BiCuO2 (P21/m)
functional: r2SCAN+rVV10
electron band mass: 0.44 m0

RbBiZnO3 (P21/m)
functional: r2SCAN
electron band mass: 0.75 m0

KTlAl2Cl8 (R-3)
functional: r2SCAN+rVV10
electron band mass: 3.00 m0

Re4Xe3O10F14 (P-1)
functional: r2SCAN+rVV10
electron band mass: 12.00 m0

Ba7In2Se6F8 (C2/m)
functional: r2SCAN
electron band mass: 0.41 m0

AgAuSe4 (P2/c)
functional: r2SCAN
electron band mass: 0.32 m0

RbH2AsO3Se (Cm)
functional: r2SCAN
electron band mass: 0.58 m0

Mg2GaSbO6 (R3)
functional: r2SCAN
electron band mass: 0.37 m0

Cs2LiFe(CN)6 (Fm-3m)
functional: r2SCAN
electron band mass: 3.40 m0

SrYAgTe3 (Cmcm)
functional: r2SCAN+rVV10
electron band mass: 0.64 m0

BiFeO4 (I41/a)
functional: r2SCAN+U
electron band mass: 0.20 m0

C12H12CoO6 (P21/c)
functional: r2SCAN+rVV10
electron band mass: 3.80 m0

CsRhS2 (R-3m)
functional: r2SCAN
electron band mass: 0.48 m0

TiNb2O7 (P1)
functional: r2SCAN
electron band mass: 1.00 m0

Ba3Mn2RuO9 (R3m)
functional: r2SCAN+U
electron band mass: 18.00 m0

Ba4YFe3O12 (P-1)
functional: r2SCAN+U
electron band mass: 2.10 m0

aluminium orthovanadate (AlVO4) (I-4)
functional: r2SCAN
electron band mass: 4.70 m0

C8H5FO4 (P21/m)
functional: r2SCAN+rVV10
electron band mass: 3.00 m0

NaBiB2O5 (C2)
functional: r2SCAN
electron band mass: 0.96 m0

Y3Ga3Al2O12 (Ia-3d)
functional: r2SCAN
electron band mass: 0.41 m0

BiInS3 (P21/m)
functional: r2SCAN+rVV10
electron band mass: 0.35 m0

RbCeSe2 (R-3m)
functional: r2SCAN+rVV10
electron band mass: 16.00 m0

Ag2VO2(AsO4) (P-1)
functional: r2SCAN
electron band mass: 2.80 m0

NH4B3H8 (Cmcm)
functional: r2SCAN+rVV10
electron band mass: 0.91 m0

AgBi2CuO2S2 (P-4m2)
functional: r2SCAN
electron band mass: 0.31 m0

LaRh2O6 (P-31m)
functional: r2SCAN
electron band mass: 12.00 m0

ZnGaCrO4 (Imma)
functional: r2SCAN+U
electron band mass: 0.35 m0

samarium monoaluminate (SmAlO3) (Pnma)
functional: r2SCAN
electron band mass: 0.83 m0

NaLiSnAs2 (C2/m)
functional: r2SCAN+rVV10
electron band mass: 0.09 m0

CuMgP2O7 (P21/c)
functional: r2SCAN
electron band mass: 36.00 m0

Tl2AgBr2Cl (Cmc21)
functional: r2SCAN+rVV10
electron band mass: 0.57 m0

C20H14O4 (P-1)
functional: r2SCAN+rVV10
electron band mass: 6.20 m0